Simulation summary

Ru2Co3Ni2 (Cm), (010) surface, 7.1 Å film by DFT (PBEsol) → average nearest-neighbor distance 2.413 Å, film thickness (nucleus to nucleus) 5.255 Å, shortest nearest-neighbor distance 2.379 Å
NiCoCaSi2 (I-4m2), (100) slab, 5.8 Å thick layer by r2SCAN meta-GGA → average nearest-neighbor distance 2.375 Å, film thickness (nucleus to nucleus) 4.172 Å, shortest nearest-neighbor distance 2.180 Å
Cu2CdSiS2Te2 (Fmm2), (110) surface, 8.6 Å film by r2SCAN meta-GGA → average nearest-neighbor distance 2.326 Å, film thickness (nucleus to nucleus) 8.462 Å, shortest nearest-neighbor distance 2.055 Å
VNb2Se4 (C2/m), (010) slab, 5.2 Å thick layer by r2SCAN meta-GGA (remark: not the ground state; doubtful) → average nearest-neighbor distance 2.486 Å, film thickness (nucleus to nucleus) 4.276 Å, shortest nearest-neighbor distance 2.215 Å
Hf3ZrC2Sn2 (P3m1), (11-20) slab, 6.6 Å thick layer by r2SCAN meta-GGA → average nearest-neighbor distance 2.371 Å, film thickness (nucleus to nucleus) 5.069 Å, shortest nearest-neighbor distance 2.130 Å
AlPd5Mg2 (Pbam), (100) slab, 8.1 Å thick layer by r2SCAN meta-GGA → average nearest-neighbor distance 2.563 Å, film thickness (nucleus to nucleus) 7.111 Å, shortest nearest-neighbor distance 2.488 Å
FeB (Cmcm), (100) slab, 8.5 Å thick layer by DFT (PBEsol) → average nearest-neighbor distance 1.935 Å, film thickness (nucleus to nucleus) 6.985 Å, shortest nearest-neighbor distance 1.759 Å
Ta2W2S7Se (Cm), sheet, 2 layers by r2SCAN+D3(BJ) → average nearest-neighbor distance 2.434 Å, thickness excluding van der Waals radii 9.523 Å, avg. interlayer spacing 6.198 Å
Pd3Ca2Sb2 (C2/m), (100) slab, 14.9 Å thick layer by r2SCAN meta-GGA → average nearest-neighbor distance 2.808 Å, film thickness (nucleus to nucleus) 13.20 Å, shortest nearest-neighbor distance 2.675 Å
In5Zr4Sc (P4/mmm), (101) slab, 9.3 Å thick layer by r2SCAN meta-GGA → average nearest-neighbor distance 3.016 Å, film thickness (nucleus to nucleus) 8.527 Å, shortest nearest-neighbor distance 2.919 Å
β-SbO2 (C2/c), (001) surface, 6.5 Å film by DFT (PBEsol) → average nearest-neighbor distance 1.955 Å, film thickness (nucleus to nucleus) 6.530 Å, shortest nearest-neighbor distance 1.935 Å
Ta2C (P-31m), (10-10) surface, 7.8 Å film by r2SCAN meta-GGA → average nearest-neighbor distance 2.113 Å, film thickness (nucleus to nucleus) 6.115 Å, shortest nearest-neighbor distance 2.051 Å
Rb2Te5 (C2/m), (001) slab, 5.1 Å thick layer by HSE06 hybrid DFT → average nearest-neighbor distance 3.060 Å, film thickness (nucleus to nucleus) 3.343 Å, shortest nearest-neighbor distance 2.767 Å
barite-type SrSO4, (001) slab, 10.3 Å thick layer by HSE06 hybrid DFT → average nearest-neighbor distance 1.646 Å, film thickness (nucleus to nucleus) 9.742 Å, shortest nearest-neighbor distance 1.441 Å
Co2Fe (P-3m1), (11-20) slab, 7.9 Å thick layer by DFT (PBEsol) → average nearest-neighbor distance 2.367 Å, film thickness (nucleus to nucleus) 5.997 Å, shortest nearest-neighbor distance 2.327 Å
BiZr (P2_13), (001) slab, 8.6 Å thick layer by r2SCAN meta-GGA → average nearest-neighbor distance 2.963 Å, film thickness (nucleus to nucleus) 7.451 Å, shortest nearest-neighbor distance 2.935 Å